Within RPBE ΔSCF on r2SCAN+rVV10 geometries, an I atom (bonded to Ti, and to Si of the surface) of intact adsorbed TiI4 on CoSi2(111) (bare, Si-Co-Si termination) (areal coverage of 0.91 per square nanometer) (remark: not checked against measurements; partly dissociated, with a bond stretched by over 18%; at best metastable, as a reacted form is lower) is found to have a core-level I 3d5/2 binding-energy shift (relative to I bonded to Ti in gaseous titanium tetraiodide, after adding the adsorbate-free surface's work function) of -1.57 eV.